Calculated properties

SevenNet-0 (machine-learned potential) run on Bi2S3O12 (space group C2/c), Nb_S (site 1 of 2), 1 in 6 finished: energy of substitution = -2.47 eV
r²SCAN+SOC run on L12 NbRu3, Cd_Nb, 1 in 8 (remark: doubtful) finished: energy of substitution = 2.92 eV
DFT (PBEsol) run on PdZn8 (space group I4/mmm), Mg_Zn (next to 2 Pd and 10 Zn), 1 in 24 finished: energy of substitution = -0.12 eV
r2SCAN meta-GGA run on InSnSb (space group R3m), Cd substituting for In (site 1 of 2), 1 in 8 finished: energy of substitution = 0.07 eV
r2SCAN meta-GGA run on Ga2Al4AsSb5 (space group Pmm2), Ge_Ga, 1 in 8 (remark: doubtful) finished: energy of substitution = 1.33 eV
HSE06 hybrid DFT run on SnGe5Te6 (space group Cm), In_Ge (site 4 of 5), 1 in 15 (remark: doubtful: it includes the strain energy of another functional's geometry) finished: energy of substitution = -0.29 eV
r2SCAN meta-GGA run on ZnCrAlS4 (space group Imma), Si substituting for Al, 1 in 4 finished: energy of substitution = 2.58 eV
r2SCAN meta-GGA run on Mg2YAg (space group Cmcm), Hf_Y, 1 in 8 finished: energy of substitution = 1.57 eV
MS1 run on Sr2MgTeO6 (space group C2/m), Cl_O (5-fold site), 1 in 24 (remark: doubtful: it includes the strain energy of another functional's geometry) finished: energy of substitution = 3.98 eV
r²SCAN-L run on Y2Pd3AgAl4 (space group C222), Au_Pd (4-fold site), 1 in 9 (remark: doubtful: it includes the strain energy of another functional's geometry) finished: energy of substitution = 0.36 eV
SevenNet-0 (machine-learned potential) run on AuAg8In3 (space group P3m1), Ni_Ag (site 7 of 8), 1 in 32 finished: energy of substitution = 0.47 eV
MACE-MPA-0 (machine-learned potential) run on Pd2Si (space group P31m), In substituting for Pd (11-fold site), 1 in 18 finished: energy of substitution = 1.40 eV